Formula & Theory & Remark & Energy of substitutional Re relative to the lowest-energy Re configuration there [eV] & Energy of the Re_Ir–v_Ir pair above the most favourable Re configuration there [eV] & Energy of the Re interstitial/interstitialcy relative to the lowest-energy Re configuration there [eV] \\
\hline
Re diffusion along the Σ9 (221)[1-10] symmetric tilt grain boundary in fcc Ir & PBEsol & the same calculation in r2SCAN missed its lab check & 0.00 & 1.64 & 2.96 \\